First-principles data

When the gas-phase dissociative electron attachment e⁻ + ZrCl2(OMe)2 → ZrCl(OMe)2⁻ + Cl is calculated with r²SCAN-D4//ωB97X-D3(BJ) (remark: not checked against measurements), the thermochemical threshold energy at 0 K is 4.68 eV.
We ran PBEsol + Boltzmann transport with a constant relaxation time on La2Cu2In in P4/mbm, tetragonal (cell and coordinates from the r²SCAN meta-GGA) (remark: the same calculation in r2SCAN missed its lab check on Hall coefficients for a constant mean free path; the mean Hall coefficient's sign depends on the scattering that is assumed) and found that its ordinary weak-field Hall coefficient at 295 K (negative if electron-like) (field along a) is -1.42 ×10⁻¹⁰ m³/C, its ordinary weak-field Hall coefficient at 295 K (negative if electron-like) (field along c) is -0.231 ×10⁻¹⁰ m³/C and its ordinary weak-field Hall coefficient at 295 K (negative if electron-like) (averaged over directions) is -1.02 ×10⁻¹⁰ m³/C.
We ran DFT-r2SCAN on Zn and Mo co-doped wurtzite GaN (12.5% and 4.17% of cation sites, respectively) (no applied stress, one SQS realization with cell contents Ga40Zn6Mo2N48) (remark: not checked against measurements) and found that its static permittivity perpendicular to c (at fixed strain) is 11.29 and its static permittivity along c (at fixed strain) is 13.39.
When an isolated Ru atom adsorbed at the B-type ledge of Ir(111) (triangular microfacet geometry) is calculated with RPBE (remark: functionals disagree on its spin), the energy at the step's foot relative to the terrace is -0.820 eV.
We ran r²SCAN+rVV10 on an inhibitor layer of 3-hexyne (bound by hexyne + H* → C6H11*) on amorphous SiO2 film surface with an areal OH density of 4.1/nm² (in-plane cell area 1.45 nm²) (remark: this method missed its lab check on layers' densities and losses; one patch of a glass that a learned potential made; the slab has a lower form; this layer may not form) and found that its saturation coverage (until sites run out or further molecules gain over 0.7 eV less than the first) is 3.4 molecules per nm².
When an O atom (neighbours Ga at 1.83 Å (which has 4 O), Ga at 1.84 Å (3 O), Zn at 1.95 Å (4 O); 2.42 Å from the defect) at an O vacancy (charge +1; the missing O was bonded to 2 In and 1 Ga; nearest metals Ga at 1.8 Å, In at 2.5 Å, In at 2.5 Å, Zn at 2.9 Å and Ga at 3.0 Å) in In-Ga-Zn oxide (amorphous, 2:3:1 metal atomic ratio) is calculated with HSE06 on r²SCAN geometries (remark: a learned potential made the glass; it may ionize in a larger cell; this form is never the stable one in HSE06), the net s spin on the atom (in its PAW sphere) is 0.012 electrons and the net p spin on the atom (in its PAW sphere) is 0.043 electrons.
We ran HSE06 on r²SCAN geometries on a Ga atom (bonded to 4 O; 2.86 Å from the defect) at interstitial H (charge +1; as a hydroxyl; nearest metals Ga at 2.5 Å, Ga at 2.6 Å, In at 2.6 Å, Ga at 2.9 Å and Zn at 3.1 Å) in InGaZnO4 (amorphous) (remark: such values missed their lab check; a learned potential made the glass) and found that its quadrupole coupling C_Q of ⁷¹Ga is -11.3 MHz.
When an extra Cu atom in amorphous SiO2 with one OH group to six Si (charge 0, mean over cells' lowest sites) is calculated with DFT-r2SCAN (remark: the glass is a bond-switching model), the Bader charge of Cu is 0.91 e and the net spin moment is 1 μB.
When the reaction RuO4 → RuO4* (between the inhibitors) at a full inhibitor layer of benzotriazole (bound by benzotriazole → C6H4N3* + ½ H2; 4.7 per nm²), less one molecule per cell, on Cu(111) (clean surface) (1.48 nm² periodic slab, gas held at 10 Pa) is calculated with transition-state theory on rev-vdW-DF2//r²SCAN+rVV10 (remark: not checked against measurements; from a constrained structure, not a true saddle; the adsorbed precursor is ionized, so this holds only at about one per cell; the inhibitors move aside, over an unknown barrier; the top may be a constrained point on the way into the layer; with estimated vibrations), the log10 of the net rate per site in s⁻¹, ignoring competing reactions (150 °C) is 2.0, the log10 of the net rate per site in s⁻¹, ignoring competing reactions (250 °C) is 1.7 and the log10 of the net rate per site in s⁻¹, ignoring competing reactions (350 °C) is 1.6.
When an In atom (bonded to 5 O; 3.68 Å from the defect) at interstitial H (charge +1; as a hydroxyl; nearest metals Ga at 2.4 Å, In at 2.6 Å, In at 2.9 Å, In at 2.9 Å and In at 3.1 Å) in In-Ga-Zn oxide (amorphous, 3:2:1 metal atomic ratio) is calculated with LAK on r²SCAN geometries (remark: such values missed their lab check, which had only other elements; a learned potential made the glass; includes a lasting rearrangement of the glass), the quadrupole coupling C_Q of ¹¹⁵In is -398 MHz.
When the reaction cyclo[CCCHCHCHCH]* → CHCHCHCHCC* on Mo/N-terminated β-Mo2N(001) is calculated with r²SCAN+rVV10//rev-vdW-DF2 (remark: not checked against measurements), the reaction energy (each species adsorbed separately) is 0.29 eV.
When gaseous AlHEt2 (name: diethylhydridoaluminium) is calculated with ωB97M-V//ωB97X-D3(BJ), the C 2p share of the orbital emptied by vertical ionization is 72 %, the H 1s share of the orbital emptied by vertical ionization is 13 %, the Al 3p share of the orbital emptied by vertical ionization is 9 % and the root-mean-square radius of the orbital emptied by vertical ionization is 2.1 Å.